First-principles data

Formula, Case, Theory, Remark, log10 of the first-order rate constant for barrier crossing in 1/s at 100 °C, log10 of the first-order rate constant for barrier crossing in 1/s at 200 °C, log10 of the first-order rate constant for barrier crossing in 1/s at 300 °C, log10 of the first-order rate constant for barrier crossing in 1/s at 400 °C
"SiO2(101) (α-cristobalite, 4.9 single silanols/nm²)", "reaction O-Al(iBu)2* → O-AlH(iBu)* + Me2C=CH2 (β-hydride elimination; following O-H* + Al(iBu)3 → O-Al(iBu)2* + isobutane; the grafted Al is bonded to one O and one OH of the surface), 1.63 nm² cell", transition-state theory on RPBE//r2SCAN+rVV10, not checked against measurements; a higher saddle may lie on the way, -6.8, -2.5, 0.4, 2.4